First-principles data

Formula & Space group & System & Theory & Result \\
\hline
orthorhombic Al2Mn3B2 & Cmmm, No. 65 & (0 1 0) surface, outermost layer Mn, subsurface Al and, on the other side, outermost layer Al, subsurface Mn & r2SCAN meta-GGA & mean surface energy γ 1.89 J m⁻²; mean tensile surface stress averaged over in-plane directions 3.0 N/m \\
rhombohedral Sb16Se3 & R-3m, No. 166 & (0001) surface, outermost layer Sb, subsurface Sb, Sb, Sb and Sb and, on the other side, outermost layer Se, subsurface Sb & r2SCAN+rVV10 & mean surface energy γ 0.24 J m⁻²; mean tensile surface stress averaged over in-plane directions 0.8 N/m \\
orthorhombic Sn3CoMn2 & Cmmm, No. 65 & (0 0 1) surface, outermost layer 2 Sn, subsurface Mn2CoSn and, on the other side, outermost layer Mn2CoSn, subsurface 2 Sn & r2SCAN meta-GGA & mean surface energy γ 0.86 J m⁻²; mean tensile surface stress averaged over in-plane directions 1.8 N/m \\
monoclinic Ga2Te2Se & Cc, No. 9 & (2 0 -1) surface, outermost layer Ga, subsurface Se and, on the other side, outermost layer Te, subsurface Ga & r2SCAN+rVV10 & mean surface energy γ 0.51 J m⁻²; mean tensile surface stress averaged over in-plane directions 0.2 N/m \\
cubic WTi7N8 & Fm-3m, No. 225 & (1 1 0) surface, outermost layer Ti3WN4, subsurface Ti4N4 and, on the other side, outermost layer Ti4N4, subsurface Ti3WN4 & r2SCAN meta-GGA & mean surface energy γ 2.79 J m⁻²; mean tensile surface stress averaged over in-plane directions 1.2 N/m \\
trigonal ordered Ga0.5Al0.5N & P3m1, No. 156 & (10-10) surface, outermost layer GaN, subsurface AlN and, on the other side, outermost layer AlN, subsurface GaN & r2SCAN meta-GGA & mean surface energy γ 2.11 J m⁻²; occupied surface-state energy referenced to the valence band top 0.27 eV; lowest empty surface level below the bottom of the conduction band 0.50 eV; mean tensile surface stress averaged over in-plane directions -1.7 N/m \\
cubic Ta3Zr3N & Fd-3m, No. 227 & (1 1 0) surface, outermost layer 2 Zr, subsurface TaN and, on the other side, outermost layer Ta, subsurface Zr2Ta3N & r2SCAN meta-GGA & mean surface energy γ 2.04 J m⁻²; mean tensile surface stress averaged over in-plane directions 2.2 N/m \\
tetragonal Cd2GeSiAs4 & I-4, No. 82 & (0 0 1) surface, outermost layer a half-occupied layer of CdGe, subsurface 2 As & r2SCAN+rVV10 & mean surface energy γ 0.97 J m⁻²; lowest empty surface level below the bottom of the conduction band 0.11 eV; mean tensile surface stress averaged over in-plane directions 1.6 N/m \\
monoclinic IrLa4Se2S & P2/m, No. 10 & (0 0 1) surface, outermost layer 2 Se, subsurface La and, on the other side, outermost layer La, subsurface La and IrS & r2SCAN+rVV10 & mean surface energy γ 1.37 J m⁻²; mean tensile surface stress averaged over in-plane directions -0.3 N/m \\
ZnNi2O4 & I41/a & (101) surface, ending in Ni over Zn and, on the other side, ending in Zn over 2 O & r2SCAN meta-GGA & mean surface energy γ 1.60 J m⁻²; mean tensile surface stress averaged over in-plane directions -0.8 N/m \\
SrIr2As2 & I4/mmm & (001) surface, ending in As over 2 Ir and, on the other side, ending in Sr over As & r2SCAN meta-GGA & mean surface energy γ 0.65 J m⁻²; mean tensile surface stress averaged over in-plane directions 0.5 N/m \\
rhombohedral In4CdSb4S & R3m, No. 160 & (0001) surface, outermost layer Cd, subsurface S and, on the other side, outermost layer Sb, subsurface In, Sb, In, Sb, In and Sb & r2SCAN+rVV10 & mean surface energy γ 0.86 J m⁻²; mean tensile surface stress averaged over in-plane directions -0.1 N/m \\
rhombohedral ZnGeAsP & R3m, No. 160 & (0001) surface, outermost layer Zn, subsurface P and, on the other side, outermost layer As, subsurface Ge & r2SCAN meta-GGA & mean surface energy γ 0.40 J m⁻²; mean tensile surface stress averaged over in-plane directions 0.3 N/m \\
orthorhombic potassium strontium hexanitrocuprate(II) & Fmmm, No. 69 & (0 0 1) surface, outermost layer N, subsurface 2 O and, on the other side, outermost layer 2 O, subsurface SrCuN4O4 & r2SCAN meta-GGA & mean surface energy γ 0.25 J m⁻²; mean tensile surface stress averaged over in-plane directions 0.4 N/m \\
ZrCo4Zn & F-43m & (100) surface, ending in 2 Co over Zr and, on the other side, ending in Zn over 2 Co & r2SCAN meta-GGA & mean surface energy γ 2.26 J m⁻²; mean tensile surface stress averaged over in-plane directions 2.7 N/m \\
Zr2NbZn & P4/mmm & (001) surface, ending in Zn over Zr and, on the other side, ending in Zr over Nb & r2SCAN meta-GGA & mean surface energy γ 1.57 J m⁻²; mean tensile surface stress averaged over in-plane directions 1.1 N/m \\
Y8SiTe4Se3 & R-3m & (10-11) surface, ending in half a plane of Y over TeSe2 (out of Te2Se2), 2 Y and 2 Y and, on the other side, ending in Te (out of Te2Se2) over half a plane of Y and 2 Y & r2SCAN+rVV10 & mean surface energy γ 1.14 J m⁻²; mean tensile surface stress averaged over in-plane directions 0.4 N/m \\
tetragonal IrCoMn2Ti2Si2 & P-4m2, No. 115 & (1 0 1) surface, outermost layer 2 Ti, subsurface CoIr and, on the other side, outermost layer 2 Mn, subsurface 2 Si & r2SCAN meta-GGA & mean surface energy γ 2.96 J m⁻²; mean tensile surface stress averaged over in-plane directions 3.1 N/m \\
tetragonal Al4PdY5 & P4/mmm, No. 123 & (1 0 0) surface, outermost layer 5 Y, subsurface PdAl4 and, on the other side, outermost layer PdAl4, subsurface 5 Y & r2SCAN meta-GGA & mean surface energy γ 1.47 J m⁻²; mean tensile surface stress averaged over in-plane directions 0.9 N/m \\
orthorhombic GaCuSeS & I212121, No. 24 & (1 1 0) surface, outermost layer CuGaSe2, subsurface CuGaS2 and, on the other side, outermost layer CuGaS2, subsurface CuGaSe2 & r2SCAN meta-GGA & mean surface energy γ 0.47 J m⁻²; mean tensile surface stress averaged over in-plane directions 0.5 N/m \\
trigonal Sn4Ir & P3121, No. 152 & (10-11) surface, outermost layer 4 Sn, subsurface Sn and, on the other side, outermost layer Sn, subsurface 2 Sn & r2SCAN meta-GGA & mean surface energy γ 0.69 J m⁻²; mean tensile surface stress averaged over in-plane directions 1.5 N/m \\
monoclinic Zn2Cd2Te3Se & C2, No. 5 & (1 1 -1) surface, outermost layer Te, subsurface CdZn and, on the other side, outermost layer CdTe, subsurface ZnTe & r2SCAN+rVV10 & mean surface energy γ 0.42 J m⁻²; mean tensile surface stress averaged over in-plane directions 0.3 N/m \\
cubic Ni4MgY & F-43m, No. 216 & (1 1 1) surface, outermost layer Ni, subsurface Y and, on the other side, outermost layer Mg, subsurface 3 Ni & r2SCAN meta-GGA & mean surface energy γ 1.90 J m⁻²; mean tensile surface stress averaged over in-plane directions 2.3 N/m \\
Ba4Y2Cu5FeO14 & Cmmm & (110) surface, ending in half a plane of Ba over CuO and O and, on the other side, ending in half a plane of Ba over O, O and YFe & r2SCAN meta-GGA & mean surface energy γ 1.09 J m⁻²; mean tensile surface stress averaged over in-plane directions 1.4 N/m \\
La9AlSn2 & P4/mmm & (100) surface, ending in 6 La over La3AlSn2 and, on the other side, ending in La3AlSn2 over 6 La & r2SCAN meta-GGA & mean surface energy γ 0.79 J m⁻²; mean tensile surface stress averaged over in-plane directions 1.3 N/m \\
tetragonal In4AuRh & P4/mmm, No. 123 & (1 0 0) surface, outermost layer RhIn2, subsurface AuIn2 and, on the other side, outermost layer AuIn2, subsurface RhIn2 & r2SCAN meta-GGA & mean surface energy γ 0.89 J m⁻²; mean tensile surface stress averaged over in-plane directions 0.9 N/m \\
tetragonal Ir5Mg2GeB2 & P4/mbm, No. 127 & (1 0 0) surface, outermost layer B, subsurface Ir and, on the other side, outermost layer Mg, subsurface Ir & r2SCAN meta-GGA & mean surface energy γ 2.17 J m⁻²; mean tensile surface stress averaged over in-plane directions 1.9 N/m \\
trigonal GaCo3Ti2 & P-3m1, No. 164 & (0001) surface, outermost layer a half-occupied layer of Co, subsurface Ga and, on the other side, outermost layer a half-occupied layer of Co, subsurface Ti & r2SCAN meta-GGA & mean surface energy γ 2.59 J m⁻²; mean tensile surface stress averaged over in-plane directions 2.1 N/m \\
C15 Co2Zr & - & (1 0 0) surface, outermost layer Zr, subsurface 2 Co and, on the other side, outermost layer 2 Co, subsurface Zr & r2SCAN meta-GGA & mean surface energy γ 2.43 J m⁻²; mean tensile surface stress averaged over in-plane directions 1.8 N/m \\
cubic Tc7U4Si6 & Im-3m, No. 229 & (1 1 0) surface, outermost layer a half-occupied layer of Tc, subsurface 2 Si and, on the other side, outermost layer a half-occupied layer of Tc, subsurface U2TcSi2 & r2SCAN meta-GGA & mean surface energy γ 2.20 J m⁻²; mean tensile surface stress averaged over in-plane directions 1.1 N/m \\
tetragonal Bi2Sc2Ba2S & I4/mmm, No. 139 & (1 0 3) surface, outermost layer Ba (out of Ba2Sc), subsurface ScS and, on the other side, outermost layer Bi, subsurface BaSc (out of Ba2Sc) and Bi & r2SCAN+rVV10 & mean surface energy γ 0.76 J m⁻²; mean tensile surface stress averaged over in-plane directions 0.4 N/m \\
rhombohedral Rh3Mg2Sb2 & R3m, No. 160 & (10-11) surface, outermost layer a half-occupied layer of Mg, subsurface Sb and, on the other side, outermost layer a half-occupied layer of Mg, subsurface Rh, Sb, Rh, Mg and Rh & r2SCAN meta-GGA & mean surface energy γ 1.34 J m⁻²; mean tensile surface stress averaged over in-plane directions 1.4 N/m \\